DFT results

3-atom Rh cluster on CH3-covered Si(111) with full coverage of one CH3 on each top-layer Si atom, prior to any reaction with the substrate by DFT-PBEsol (remark: the same calculation in r2SCAN+rVV10 missed its lab check; may include a change of the surface itself; an atom lies within the surface; the lowest form lies wholly beneath the top layer; the two forms lie at unlike depths, so it's no preference of shape; the flat form may be barely stable, or a saddle; the flat form isn't level) -> energy difference between heaped or upright and flat-lying structures (former minus latter) 9.41 eV
supported Au_5 cluster on bare RuO2(110), prior to any reaction with the substrate by RPBE (remark: the same calculation in r2SCAN+rVV10 missed its lab check; the slab's magnetism may be an artefact) -> energy difference between heaped or upright and flat-lying structures (former minus latter) -0.06 eV
6-atom Pd cluster on TiN(111) capped by 1 ML O occupying the N sites of the following layer, prior to any reaction with the substrate by DFT-PBEsol (remark: the same calculation in r2SCAN+rVV10 missed its lab check; an idealized termination) -> energy difference between heaped or upright and flat-lying structures (former minus latter) -1.69 eV